Simulation summary

## Sc3AgZn8 in R3m
r2SCAN results
mean Bader charge (Sc): 1.47 e
mean Bader charge (Ag): -0.43 e
mean Bader charge (Zn): -0.50 e

## Cr8Cu3GeS16 in R3m, #160
r2SCAN results
mean Bader charge (Cu): 0.62 e
mean Bader charge (Cr): 1.40 e
mean Bader charge (Ge): 1.37 e
mean Bader charge (S): -0.90 e

## NbFe2MgO6 in P1, #1
r2SCAN+U results
mean Bader charge (Mg): 1.77 e
mean Bader charge (Fe): 1.69 e
mean Bader charge (Nb): 2.85 e
mean Bader charge (O): -1.33 e

## Bi2CoZr4 in I4/mcm, #140
r2SCAN results
mean Bader charge (Zr): 1.10 e
mean Bader charge (Co): -1.80 e
mean Bader charge (Bi): -1.30 e

## ordered Ba0.8Sr0.2Zn in P4/mmm, #123
r2SCAN results
mean Bader charge (Ba): 1.04 e
mean Bader charge (Sr): 1.24 e
mean Bader charge (Zn): -1.08 e

## Pd4Mg4Ba3 in Immm, #71
r2SCAN results
mean Bader charge (Ba): 1.12 e
mean Bader charge (Mg): 1.30 e
mean Bader charge (Pd): -2.14 e

## TbNaF4 in I4_1/amd, #141
r2SCAN results
mean Bader charge (Na): 0.91 e
mean Bader charge (Tb): 2.39 e
mean Bader charge (F): -0.82 e

## Sc2CBr2 in R-3m, #166
r2SCAN+rVV10 results
mean Bader charge (Sc): 1.79 e
mean Bader charge (C): -2.19 e
mean Bader charge (Br): -0.69 e

## ordered Ba0.75Ca0.25 in Fm-3m, #225
r2SCAN results
mean Bader charge (Ba): 0.39 e
mean Bader charge (Ca): -1.16 e

## Bi2CeLi in P4/nmm, #129
r2SCAN+rVV10 results
mean Bader charge (Li): 0.85 e
mean Bader charge (Ce): 1.45 e
mean Bader charge (Bi): -1.15 e

## half-Heusler CoTiAs
r2SCAN results
mean Bader charge (Ti): 1.42 e
mean Bader charge (Co): -0.63 e
mean Bader charge (As): -0.79 e

## Zr8ON2 in C2/m, #12
r2SCAN results
mean Bader charge (Zr): 0.68 e
mean Bader charge (O): -1.51 e
mean Bader charge (N): -1.97 e

## Ga2Au3Mg3 in C2/m, #12
r2SCAN results
mean Bader charge (Mg): 1.61 e
mean Bader charge (Au): -1.56 e
mean Bader charge (Ga): -0.07 e

## LaScRuSi2 in I-4m2
r2SCAN results
mean Bader charge (La): 1.45 e
mean Bader charge (Sc): 1.50 e
mean Bader charge (Ru): -1.00 e
mean Bader charge (Si): -0.97 e

## Ni2BaGe2 in Pnma, #62
r2SCAN results
mean Bader charge (Ba): 1.29 e
mean Bader charge (Ni): -0.30 e
mean Bader charge (Ge): -0.34 e

## Au8MgGe2 in C2/m, #12
r2SCAN results
mean Bader charge (Mg): 1.66 e
mean Bader charge (Au): -0.35 e
mean Bader charge (Ge): 0.56 e

## Zn5Ni2Y in Immm, #71
r2SCAN results
mean Bader charge (Y): 1.71 e
mean Bader charge (Ni): -0.75 e
mean Bader charge (Zn): -0.04 e

## MnLiAs2O7 in P1, #1
r2SCAN+U results
mean Bader charge (Li): 0.92 e
mean Bader charge (Mn): 1.94 e
mean Bader charge (As): 2.87 e
mean Bader charge (O): -1.23 e

## IrCoCaB2 in I-4m2, #119
r2SCAN results
mean Bader charge (Ca): 1.44 e
mean Bader charge (Co): 0.01 e
mean Bader charge (Ir): -1.00 e
mean Bader charge (B): -0.23 e

## Nb2La2O5Se2 in I4/mmm, #139
r2SCAN results
mean Bader charge (La): 1.95 e
mean Bader charge (Nb): 2.44 e
mean Bader charge (O): -1.27 e
mean Bader charge (Se): -1.22 e

## Bi16Te3 in R-3m, #166
r2SCAN+rVV10 results
mean Bader charge (Bi): 0.10 e
mean Bader charge (Te): -0.54 e

## Pt4Sr3Si2 in C2/m, #12
r2SCAN results
mean Bader charge (Sr): 1.41 e
mean Bader charge (Pt): -1.54 e
mean Bader charge (Si): 0.98 e

## Pa2Y2Se7 in Imm2, #44
r2SCAN results
mean Bader charge (Y): 1.94 e
mean Bader charge (Pa): 2.10 e
mean Bader charge (Se): -1.15 e

## spinel Cr2MgO4
r2SCAN+U results
mean Bader charge (Mg): 1.75 e
mean Bader charge (Cr): 1.85 e
mean Bader charge (O): -1.36 e